DFT results

crystal & symmetry & case & functional & median speed of heat-carrying phonons along the highest-κ direction [km s⁻¹] & median lifetime of the phonons responsible for heat conduction along the easiest heat-flow direction [ps] \\
\hline
Ba$_{2}$Bi$_{2}$O$_{2}$Se$_{3}$ & C2/m, No. 12 & for T = 300 K & r2SCAN+rVV10 & 1.3 & 5.0 \\